Calculated properties

transition-state theory on RPBE with r²SCAN+rVV10's prefactor gives a single Co adatom on Al(111) with Ga in a quarter of its top layer (remark: not checked against measurements; the adatom is metastable, as it's lower once it enters or rearranges the surface; functionals disagree on its spin; the added element's arrangement is assumed; the prefactor is assumed, and may be tenfold off; only a scale, as the barrier is under 3 kT) a kex per path, adatom ↔ surface atom (T = 400 °C) of 2.9e+11 s⁻¹.